Calculated properties

compound, system, theory, remark, result
amorphous InGaZnO_x (In/Ga/Zn molar ratio 2/1/1), "O atom (bonded to 1 In, 1 Ga and 1 Zn at 1.83 to 2.11 Å), melt-quench model no. 4, without defects", HSE06 on r²SCAN geometries, such values missed their lab check; a learned potential made the glass, ¹⁷O C_Q -4.71 MHz
amorphous InGaZnO_x (In/Ga/Zn molar ratio 4/2/3), "O atom (bonded to 1 In, 1 Ga and 2 Zn; 3.88 Å from the defect) at an O vacancy holding two H (charge 0; as two H on metals; the missing O was bonded to 3 In; nearest metals In at 2.0 Å, In at 2.2 Å, In at 2.3 Å, Ga at 3.0 Å and Zn at 3.1 Å)", LAK on r²SCAN geometries, such values missed their lab check; a learned potential made the glass, ¹⁷O C_Q 3.68 MHz
amorphous InGaZnO4, "O atom (bonded to 1 Ga and 3 Zn; 3.71 Å from the defect) at interstitial H (charge +1; as a hydroxyl; nearest metals Zn at 2.3 Å, Ga at 2.5 Å, Zn at 2.6 Å, Ga at 2.7 Å and Zn at 3.4 Å)", DFT-r2SCAN, such values missed their lab check; a learned potential made the glass, ¹⁷O C_Q -2.45 MHz; quadrupolar asymmetry 0.62
amorphous InZnO_x (In/Zn = 1/3), "O atom (bonded to 1 In and 3 Zn; 2.97 Å from the defect) at an O vacancy (charge +2; the missing O was bonded to 2 In and 2 Zn; nearest metals Zn at 1.8 Å, Zn at 2.4 Å, In at 2.6 Å, Zn at 2.6 Å and In at 2.7 Å)", LAK on r²SCAN geometries, such values missed their lab check; a learned potential made the glass, ¹⁷O C_Q -2.20 MHz
amorphous InGaZnO_x (In/Ga/Zn molar ratio 4/1/1), "O atom (bonded to 3 In and 1 Zn; 3.13 Å from the defect) at interstitial H (charge -1; as a hydroxyl; nearest metals In at 2.3 Å, Zn at 2.4 Å, In at 2.6 Å, In at 2.7 Å and In at 3.4 Å)", DFT-r2SCAN, "such values missed their lab check; a learned potential made the glass; it may ionize in a larger cell; metals trap two of the electrons, and in HSE06 such forms are almost never as stable as charge +1; includes a lasting rearrangement of the glass", ¹⁷O C_Q 3.50 MHz; quadrupolar asymmetry 0.54
amorphous InGaZnO_x (In/Ga/Zn molar ratio 1/3/6), "O atom (bonded to 1 Ga and 3 Zn at 1.91 to 2.23 Å), melt-quench model no. 2, without defects", DFT-r2SCAN, such values missed their lab check; a learned potential made the glass, ¹⁷O C_Q 1.51 MHz; quadrupolar asymmetry 0.08
amorphous InZnO_x (In/Zn = 1/5), "O atom (bonded to 1 In and 3 Zn at 1.88 to 2.22 Å), melt-quench model no. 1, without defects", r²SCAN with semicore states, such values missed their lab check; a learned potential made the glass, ¹⁷O C_Q 5.26 MHz
amorphous In-Ga oxide (In:Ga = 3:1), "O atom (bonded to 2 In and 2 Ga at 1.85 to 2.38 Å), defect-free, quenched sample 4", r²SCAN with semicore states, such values missed their lab check; a learned potential made the glass, ¹⁷O C_Q 3.08 MHz
amorphous GaZnO_x (Ga/Zn = 1/5), "O atom (bonded to 4 Zn; 3.24 Å from the defect) at interstitial H (charge -1; as a hydroxyl; nearest metals Zn at 2.5 Å, Zn at 2.5 Å, Zn at 2.6 Å, Zn at 2.6 Å and Zn at 3.1 Å)", DFT-r2SCAN, "such values missed their lab check; a learned potential made the glass; metals trap two of the electrons, and in HSE06 such forms are almost never as stable as charge +1; includes a lasting rearrangement of the glass", ¹⁷O C_Q 1.66 MHz; quadrupolar asymmetry 0.61
amorphous GaZnO_x (Ga/Zn = 5/1), "O atom (bonded to 4 Ga; 2.86 Å from the defect) at interstitial H (charge -1; as a hydroxyl; nearest metals Ga at 2.3 Å, Zn at 2.8 Å, Ga at 3.0 Å, Ga at 3.1 Å and Ga at 3.1 Å)", HSE06 on r²SCAN geometries, "such values missed their lab check; a learned potential made the glass; metals trap two of the electrons, and in HSE06 such forms are almost never as stable as charge +1", ¹⁷O C_Q -1.46 MHz
amorphous InZnO_x (In/Zn = 1/1), "O atom (bonded to 4 In; 2.54 Å from the defect) at an O vacancy holding two H (charge 0; as two H on metals; the missing O was bonded to 4 In; nearest metals In at 2.1 Å, In at 2.1 Å, In at 2.3 Å, In at 2.5 Å and In at 3.5 Å)", LAK on r²SCAN geometries, "such values missed their lab check; a learned potential made the glass; includes a lasting rearrangement of the glass; the sign means little, as η is near 1", ¹⁷O C_Q 2.05 MHz
amorphous InGaZnO_x (In/Ga/Zn molar ratio 3/1/2), "O atom (bonded to 1 In, 1 Ga and 1 Zn; 3.29 Å from the defect) at an O vacancy (charge 0; the missing O was bonded to 3 In; nearest metals In at 1.3 Å, In at 1.9 Å, In at 2.6 Å, In at 3.6 Å and Zn at 3.8 Å)", LAK on r²SCAN geometries, "such values missed their lab check; a learned potential made the glass; the sign means little, as η is near 1", ¹⁷O C_Q -3.00 MHz
amorphous InGaZnO_x (In/Ga/Zn molar ratio 5/1/6), "O atom (bonded to 4 In at 2.06 to 2.44 Å), melt-quench model no. 2, without defects", HSE06 on r²SCAN geometries, such values missed their lab check; a learned potential made the glass, ¹⁷O C_Q -1.37 MHz
a-In2O3, "O atom (bonded to 3 In; to 4 In without the defect; 3.86 Å from the defect) at interstitial H (charge -1; as a hydroxyl; nearest metals In at 2.6 Å, In at 2.7 Å, In at 2.8 Å, In at 2.8 Å and In at 3.1 Å)", DFT-r2SCAN, "such values missed their lab check; a learned potential made the glass; it may ionize in a larger cell; metals trap two of the electrons, and in HSE06 such forms are almost never as stable as charge +1; includes a lasting rearrangement of the glass", ¹⁷O C_Q 4.96 MHz; quadrupolar asymmetry 0.32
amorphous In-Zn oxide (In:Zn = 5:1), "O atom (bonded to 3 In; 3.49 Å from the defect) at interstitial H (charge +1; as a hydroxyl; nearest metals In at 2.4 Å, Zn at 2.5 Å, In at 2.6 Å, Zn at 2.9 Å and In at 3.2 Å)", HSE06 on r²SCAN geometries, such values missed their lab check; a learned potential made the glass, ¹⁷O C_Q 4.77 MHz
amorphous InGaZnO_x (In/Ga/Zn molar ratio 1/1/2), "O atom (bonded to 1 In and 3 Zn at 1.95 to 2.12 Å), melt-quench model no. 3, without defects", HSE06 on r²SCAN geometries, such values missed their lab check; a learned potential made the glass, ¹⁷O C_Q 1.25 MHz